First-principles data

When an O atom (neighbours Zn at 1.90 Å (which has 3 O), In at 2.08 Å (5 O), In at 2.12 Å (6 O); 2.55 Å from the defect) at interstitial H (charge 0; as H on metal; nearest metals Zn at 1.7 Å, Zn at 2.0 Å, Ga at 2.7 Å, Zn at 2.9 Å and In at 3.2 Å) in amorphous-phase InGaZnO₄ is calculated with LAK on r2SCAN geometries (remark: a learned potential made the glass; this form is never the stable one in HSE06), the ¹⁷O isotropic hyperfine coupling constant is -27.5 MHz, the ¹⁷O HFC tensor principal value of least magnitude is -9.2 MHz, the principal value of A(¹⁷O) with the second-largest magnitude is -9.3 MHz and the ¹⁷O hyperfine tensor eigenvalue of greatest magnitude is -64.0 MHz.